First-principles data

r²SCAN run on LaMnSbO [P4/nmm] finished: average Bader volume of La = 20.6 Å3, average Bader volume of Mn = 15.5 Å3, average Bader volume of Sb = 36.7 Å3, average Bader volume of O = 14.0 Å3
r²SCAN run on Ge2NiRu [Pmc21] finished: interband imaginary permittivity ε″ at 3 eV = 17, interband imaginary permittivity ε″ at 5 eV = 13
r²SCAN run on Ba5SrZn6 [Cmmm] finished: average Bader volume of Ba = 31.1 Å3, average Bader volume of Sr = 23.1 Å3, average Bader volume of Zn = 36.5 Å3
r2SCAN+rVV10 run on Ac2Cs3NpS6 [C2/m] finished: E above hull = 7 meV per atom, E_coh per atom = 4.88 eV per atom, ρ = 5.34 g/cm3, formation energy E_f calculated with spin–orbit coupling (SOC) = -2.078 eV per atom
r²SCAN run on Y4Al3 [P6/mmm] finished: calculated Eg = 0.0 eV
r²SCAN run on FeSiZr2 [Amm2] finished: Zr 4d partial density of states at the Fermi level per eV per Zr atom = 0.54, Fe 3d partial density of states at the Fermi level per eV per Fe atom = 0.66, Si 3p partial density of states at the Fermi level per eV per Si atom = 0.24
r2SCAN+U+rVV10 run on Be2CoBr6 [C2/c] finished: zz component of the Be electric-field-gradient tensor in its principal axis system = 0.07 ×10²¹ V/m², quadrupole asymmetry parameter for beryllium = 0.41, Be quadrupolar coupling constant CQ (absolute value) = 0.089 MHz, highest ν_NQR(Be) = 0.046 MHz, zz component of the Co electric-field-gradient tensor in its principal axis system = 2.13 ×10²¹ V/m², quadrupole asymmetry parameter for cobalt = 0.36
r2SCAN with spin–orbit coupling run on F5NaPb [C2/c] finished: valence-band spin splitting = 0.00 meV, valence-band spin-splitting coefficient α = 0.00 eV Å, magnitude of the conduction-band spin splitting = 0.00 meV, conduction band spin splitting parameter αc = 0.00 eV Å